First-principles data

compound & case & functional & remark & substitution energy E$_{sub}$ [eV] \\
\hline
WSnS4 & Cr substituting for Sn in a sheet, 1 in 6 & BLYP & doubtful: it includes the strain energy of another functional's geometry & -1.49 \\